Simulation summary

WAl5 (P6322, #182), random distribution of W on the Al sublattice, 6.2 per 100 lattice sites, or 8% of the Al sites by LDA on PBEsol geometries => density of states at the Fermi level 0.30 states/(eV atom)
RhSi (P213), randomly placed Si atoms on Rh sites, 6.2 per 100 lattice sites, or 12% of the Rh sites by DFT (PBEsol) (remark: the lattice partly rebuilt itself on relaxing; a cell changed shape, which a film might not allow; not fully relaxed) => density of states at the Fermi level 0.32 states/(eV atom)
nickel monosilicide (Pnma, #62), free-standing (010) nanofilm (thickness 0.83 nm), 5 atomic layers by PBEsol on rescaled r2SCAN geometries => density of states at the Fermi level 0.341 states/(eV atom)
LiAl (Fd-3m), randomly placed Li atoms on Al sites, 6.2 per 100 lattice sites, or 12% of the Al sites by DFT (PBEsol) => density of states at the Fermi level 0.18 states/(eV atom)
CaAl2 (Fd-3m, #227), random distribution of Al on the Ca sublattice, 5.9 per 100 lattice sites, or 18% of the Ca sites by DFT (PBEsol) => density of states at the Fermi level 0.45 states/(eV atom)
columbium (Im-3m, #229), free-standing (110) nanofilm (thickness 1.41 nm), 6 atomic layers by PBEsol on rescaled r2SCAN geometries => density of states at the Fermi level 1.37 states/(eV atom)
titanium disilicide (Fddd, #70), randomly distributed Ti vacancies, 6.2 per 100 lattice sites, or 19% of the Ti sites by DFT (PBEsol) => density of states at the Fermi level 0.43 states/(eV atom)
copper dialuminide (I4/mcm, #140), H atoms randomly occupying interstitial sites, 6.2 per 100 lattice sites by DFT (PBEsol) => density of states at the Fermi level 0.30 states/(eV atom)